Calculated properties

Within r2SCAN, Bi5NiPd10Te7 (space group Cm, no. 8) is found to have a G-modulus of 25 GPa and an elastic modulus (E) of 69 GPa. Sr2FeTiO6 (space group R-3m, no. 166) was studied in r²SCAN+U, where its G-modulus equals 109 GPa and its elastic modulus (E) equals 270 GPa.